Computed values

Crystal  System  Functional  Quadrupole coupling eQVzz/h of ²⁷Al [MHz]  Field-gradient asymmetry η  Net spin on the atom (in its Voronoi cell) [electrons]  Net s spin on the atom (in its PAW sphere) [electrons]  Net p spin on the atom (in its PAW sphere) [electrons]  Net d spin on the atom (in its PAW sphere) [electrons]
AlN  nearest-neighbor Be_Al–Mg_Al pair, charge -1, spin 1/2, about Cs symmetry, nucleus: Al with 4 N at 1.87 to 1.90 Å, 1.9 Å from the atom with the most spin, mean of 2 alike  HSE06  3.40  0.41  -0.002  -0.003  -0.005  0.003